Simulation summary

Q: What does rev-vdW-DF2//r²SCAN+rVV10 give for the reaction I(g) → I(surface) on restructured C54 TiSi2(001) with 11.5 I nm⁻² adsorbed on the initially bare surface (1.57 nm² cell) (remark: not checked against measurements; a rebuilt layer, which a real surface needn't reach)?
A: The average ΔE of reaction over the coverage range from zero to the present coverage is -2.32 eV.

Task: estimate the LAK on r²SCAN+rVV10 geometries result for Re-doped 2H-WSe2 (P63/mmc) with 3.12% of W sites substituted (5.0×10²⁰ cm⁻³) (bulk layered crystal, periodic array of neutral dopants, at the undoped r2SCAN+rVV10 lattice, site symmetry mm2, no spin-orbit coupling) (remark: not checked against measurements; another form is close in energy, and other methods may prefer it).
Answer: magnetic moment per dopant atom 1 Bohr magnetons, spin magnetic moment at the Re site 0.57 Bohr magnetons and magnetic moment on the neighbours of Re 0.06 Bohr magnetons

Q: What does PBEsol on HSE06 geometries give for the N_O-Ga_Zn associate in wurtzite zinc monoxide (charge +1, spin 1/2, about Cs symmetry, nucleus: O with 4 Zn at 1.97 to 1.99 Å, 3.13 Å from the atom with the most spin, mean of 2 alike)?
A: The ¹⁷O A_iso is -6.33 MHz, the axial component of the ¹⁷O hyperfine tensor, (A∥ − A_iso)/2 is -8.03 MHz, the ¹⁷O quadrupolar coupling constant C_Q is -0.56 MHz and the spin density integrated over the atom's Voronoi cell is 0.049 electrons.

Task: estimate the CCSD(T)//ωB97X-D3(BJ) result for the gas-phase ion-pair formation e⁻ + Si(NMe2)(OH) → Si(OH)⁻ + NMe2⁺ (rearranged) + e⁻ (remark: not checked against measurements).
Answer: thermodynamic threshold energy at 0 K 9.38 eV

Q: What does r²SCAN+rVV10 give for the etch step (*O)3Si(NH2) + HCl(g) → (*O)2SiCl(NH2) + *OH (HCl breaking the Si-O back bond) on α-cristobalite SiO2(101) with 4.9 NH2 per nm² (1.63 nm² cell) (remark: this method missed its lab check on barriers; a higher saddle may lie on the way; a proton is already shared or passed in the adsorbed state; the surface is metastable, as it has a lower form)?
A: The activation barrier relative to the adsorbed reactants is 1.84 eV.

Task: estimate the r²SCAN+rVV10 result for perovskite BaZrO3 with 1 La and 1 K for Ba per 8 formula units (lowest arrangement found, stress-free, space group P-4m2, pseudocubic axes a ≤ b ≤ c) (remark: this method missed its lab check).
Answer: soft-mode frequency (E ∥ a) 67 cm⁻¹, soft-mode frequency along the b axis 67 cm⁻¹, frequency of the c-polarised soft phonon 58 cm⁻¹, Δε_soft/ε_ion along a 0.18, fractional soft-mode contribution to ε_ion along b 0.18 and relative weight of the soft mode in the phonon part of the permittivity (E ∥ c) 0.31

Task: estimate the ωB97M-V/SMD//B3LYP-D4 result for the first transition state in the aqueous cleavage of the Si-C bond of Si(CH3)(OH)2-CH3 (a cluster model of a low-k organosilicate) by F⁻ (3 further explicit waters, etchant at 1 mol/L, associative path; at this point: Si-F forms).
Answer: Wiberg bond index of the Si–C bond to the leaving group 0.81, q_IAO(central Si) 1.69 e, intrinsic atomic orbital (IAO) charge of the departing carbon -0.91 e and Wiberg bond index (WBI) for the incipient Si–F bond 0.19

Q: What does ωB97M-V/SMD//B3LYP-D4 give for the third transition state in the aqueous cleavage of the Si-N bond of Si(NHSiH3)(NH2)2-NH2 (a cluster model of silicon nitride) by HF with HCl (3 further explicit waters, etchant at 1 mol/L, its parts already together, associative path; at this point: 2 H transfers)?
A: The Wiberg bond index of the Si–N bond to the leaving group is 0.45, the q_IAO(central Si) is 1.76 e and the intrinsic atomic orbital (IAO) charge of the departing nitrogen is -0.77 e.

Task: estimate the LDA result for a vertically stacked bilayer of SnSSe over PtSe2 (SnSSe ordered Se-Sn-S from below) in AbC AbC stacking (sites lettered from the bottom, anions in capitals, strained to a common lattice) (remark: not checked against measurements).
Answer: d_int (distance between the layers' facing atomic planes) 2.635 Å, electrostatic potential jump from the vacuum below to the vacuum above -127.4 mV, rigid-layer shear mode frequency 23.0 cm⁻¹ and interlayer breathing mode of rigid layers 29.1 cm⁻¹

Q: What does RPBE on rescaled r²SCAN geometries give for the Al-N pair (Al on Rh's site and interstitial N) in Rh in Fm-3m (108-site supercell) (remark: not checked against measurements; only an order of magnitude, with no vibrational entropy)?
A: The log10 of the equilibrium association constant K = [XY]/([X][Y]) in dilute solution at 100 °C (pair and free-solute concentrations per host atom) is 2.7 and the log10 of the equilibrium association constant K = [XY]/([X][Y]) in dilute solution at 400 °C (pair and free-solute concentrations per host atom) is 2.1.

Q: What does r2SCAN give for an In atom (neighbours O at 2.09, 2.19, 2.21, 2.22 and 2.29 Å; H at 1.87 Å; nearest metal In at 3.02 Å; 1.87 Å from the defect) at an O vacancy with one H 2.6 Å away (charge -1; as H on metal; the missing O was bonded to 4 In; the metals nearest to the vacant site are In at 1.8 Å, In at 2.1 Å, In at 2.3 Å, In at 3.0 Å and In at 3.9 Å) in In2O3 in the amorphous phase (remark: not checked against measurements; a learned potential made the glass; it may ionize in a larger cell; metals trap two of the electrons, and in HSE06 such forms are almost never as stable as charge +1; without the cell's charged background, about 0.2 eV higher per unit of positive charge; with the core hole its sign may differ)?
A: The initial-state In 1s binding energy relative to the average for indium in the defect-free film is -0.07 eV and the initial-state In 1s core-level shift (CLS) from the same atom's binding energy in the pristine structure is 0.00 eV.

Task: estimate the r²SCAN+rVV10 result for a C atom (in C6H18N3Ti; bonded to 3 H and N; C-N 1.46 Å) of the adsorbed product of the step Ti(NMe2)4 → Ti(NMe2)3* + NMe2* on clean AlN(10-10) surface (coverage 1.08 per nm²) (remark: the product may have lower forms).
Answer: minimum C–H bond length 1.08 Å, largest bonded C–H distance 1.10 Å and vertical offset Δz from the highest non-H atom of the pre-adsorption surface 2.7 Å

Task: estimate the rev-vdW-DF2 result for BH3 on acac-precovered Mo(321) (1.8 acac/nm²) (1.67 nm² cell, acac: acetylacetonate) (remark: the layer has a lower arrangement that the search missed).
Answer: net Bader charge of the adsorbate -0.87 e, ΔWF on adsorption -0.01 eV and upper end of the adsorbate's harmonic vibrational spectrum 1880 cm⁻¹

Q: What does r2SCAN give for a Zn atom (bonded to 5 O; to 4 O without the defect; 3.91 Å from the defect) at interstitial H (charge -1; as H on metal; nearest metals Ga at 1.5 Å, Ga at 2.6 Å, Zn at 2.9 Å, Zn at 3.0 Å and Ga at 3.1 Å) in amorphous GaZnO_x (Ga/Zn = 1/2) (remark: such values missed their lab check; a learned potential made the glass; usually not the lowest form at this charge; includes a lasting rearrangement of the glass)?
A: The C_Q(⁶⁷Zn) is 11.8 MHz and the quadrupolar asymmetry parameter η_Q is 0.19.

Q: What does r²SCAN+rVV10 on rescaled r²SCAN geometries give for P at a vacancy trap on the Al sublattice of TiAlN2 in I4_1/amd, #141 (P next to 3 N, one Ti atom moved from its own site to a site of Al) (remark: not checked against measurements; the small cell strains the interstitial, raising its energy; the lone vacancy reconstructs, with one Ti atom moved from its own site to a site of Al)?
A: The ZPE-uncorrected E_bind(P_i–vacancy) with attraction taken as positive is 3.82 eV and the trapping energy of interstitial phosphorus at the vacancy (positive if trapping is favourable, including r2SCAN zero-point energy) is 3.83 eV.

Task: estimate the HSE06 result for P_C + H near the 4H-SiC/SiO2 interface (polar faces) (3.8 Å into the 4H-SiC from interface 1, the Si face, (0001), of 4H-SiC against SiO2) (remark: one site in one model; the passivant doesn't stay bonded at the defect).
Answer: net spin polarization N↑ − N↓ in charge state 0 0.00 Bohr magnetons